| crystal | symmetry | system | functional | remark | result |
|---|---|---|---|---|---|
| Au2CuSn | R3m | -1.5% biaxial strain in the (10-10) plane | SG4 | - | volume 18.3 Å³/atom |
| intermetallic CuAgZn2 | Fm-3m | - | N12 | without LO-TO splitting | highest zone-center phonon 175 cm-1 |
| Al2In2NSb3 | P-4m2 | - | PBEsol | - | bulk modulus 60 GPa |
| CuGaOS | R-3m | - | MACE-MPA-0 (machine-learned potential) | - | formation energy -0.76 eV/atom |
| silver scandium indium sulfide (Ag2ScInS4) | I-4 | applied [001]–[100] shear of +1.2% | HSE06 | - | calculated band gap 2.61 eV |
| tin titanium selenide (Sn2TiSe6) | R-3 | - | r2SCAN+D3(BJ) | without LO-TO splitting | highest zone-center phonon 261 cm-1 |
| Au2SiSe3 | Cc | - | r²SCAN | without LO-TO splitting | highest zone-center phonon 450 cm-1 |
| Bi3Zn2Ca2Sr2As | Cm | - | r²SCAN | - | formation energy -0.92 eV/atom |